First-principles data

single Si vacancy in the near-interface region of Si4O5N2 on (001)-oriented Si, 7.7 Å into the Si from interface 1, at a site bonded to 4 Si by HSE06 (remark: one site in one model; shallow levels aren't counted; a nearby site is lower; a lower state of another sort isn't counted; a broken-symmetry spin state) => most stable defect charge state with the Fermi energy at the top of the silicon valence band 1 e, stable charge state at the Si CBM -2 e
single Au atom adsorbed at the B step edge (triangular microfacet) of Ir(111) by transition-state theory on RPBE with r²SCAN+rVV10's prefactor (remark: the same calculation in r2SCAN+rVV10 missed its lab check on barriers) => terrace hopping rate per path at 25 °C 6.1e+09 s⁻¹, terrace hopping rate per path at 100 °C 1.8e+10 s⁻¹, terrace hopping rate per path at 250 °C 6e+10 s⁻¹
amorphous gallium zinc oxide with an atomic Ga:Zn ratio of 2:1, O atom (bonded to 4 Ga; to 3 Ga without the defect; 3.19 Å from the defect) at an O vacancy (charge 0; the missing O was bonded to 3 Ga; nearest metals Ga at 1.6 Å, Ga at 1.7 Å, Zn at 3.4 Å, Zn at 3.4 Å and Ga at 3.5 Å) by r2SCAN (remark: not checked against measurements; a learned potential made the glass; includes a lasting rearrangement of the glass; with the core hole its sign may differ) => initial-state ΔBE(O 1s) vs. the O mean in the defect-free film 0.27 eV, initial-state O 1s core-level binding energy shift relative to the same atom in the defect-free structure 0.26 eV
amorphous In-Ga oxide (In:Ga = 1:5), In atom (bonded to 5 O; 3.98 Å from the defect) at an O vacancy holding one H (charge +1; as H on metal; the missing O was bonded to 1 In and 2 Ga; nearest metals Ga at 1.7 Å, Ga at 1.8 Å, In at 2.6 Å, Ga at 3.3 Å and In at 3.7 Å) by r2SCAN (remark: not checked against measurements; a learned potential made the glass; without the cell's charged background, about 0.2 eV higher per unit of positive charge; with the core hole its sign may differ) => initial-state ΔBE(In 1s) vs. the In mean in the defect-free film -0.43 eV, initial-state In 1s core-level binding energy shift relative to the same atom in the defect-free structure -0.03 eV
rutile TiO2, Re atom occupying a Ti lattice site, charge +3 by r2SCAN => average Bader charge of 5 O atoms 1.9 Å from the defect center -1.06 e, q_Bader(O) for one atom 2.0 Å from the defect center -1.12 e, average Bader charge of 2 Ti atoms 3.1 Å from the defect center 2.32 e, average Bader charge of 7 O atoms 3.5 Å from the defect center -1.16 e, q_Bader(Ti) for one atom 3.7 Å from the defect center 2.34 e, average Bader charge of 2 O atoms 4.6 Å from the defect center -1.14 e
reaction NiCp(NO)* → Ni(cyclo[CCHCHCHCH])(NO)* + H* on Al-terminated NiAl(100) by RPBE//rev-vdW-DF2 (remark: an adsorbate's ring lies on the surface, and has nearly left its metal; it probably has a faster way to split) => transition-state energy relative to the adsorbed reactant 1.17 eV
reaction Ni(PF3)* → Ni* + PF3* on Ni-terminated δ-Ni2Si(100) (axes b < a < c) precovered with 1.9 PF3 per nm², 1.05 nm² cell by optB88-vdW//rev-vdW-DF2 (remark: the same calculation in rev-vdW-DF2 missed its lab check on clean surfaces' barriers; the clean surface's value is doubtful) => ΔΔE_TS (covered − clean, each vs. gas phase) 0.18 eV
MoP (P-6m2), K atom occupying a Mo lattice site, rich limits set by the pure elements or spontaneous vacancies, ignoring other compounds by PBEsol on r²SCAN geometries (remark: not checked against measurements) => solution energy of K under Mo-rich conditions, relative to bulk K 5.41 eV, solution energy of K under P-rich conditions, relative to bulk K 3.89 eV